Calculated properties

| Crystal | Case | Functional | Remark | E_des (product) [eV] |
|---|---|---|---|---|
| α-cristobalite SiO₂(101) with 4.9 single Si-OH groups per nm² | reaction Y-O-H* + Hf(NMe2)4 → Y-O-Hf(NMe2)3* + HNMe2 (next cycle's ligand exchange; following O-H* + YCp3 → O-Y(C5H5)2* + CpH and then O-Y(C5H5)2* + H2O → O-Y(C5H5)(OH)* + CpH and then O-Y(C5H5)(OH)* + H2O → O-Y(OH)2* + CpH; the grafted Y is bonded to three O and one OH of the surface), 1.63 nm² slab cell | ωB97M-V//r²SCAN+rVV10 | not checked against measurements; a surface group had already gained or lost an atom, unlike in the equation; includes a rearrangement after desorption; other bonds change too; the reference surface relaxed to a lower form; the starting fragment isn't quite the equation's | -0.50 |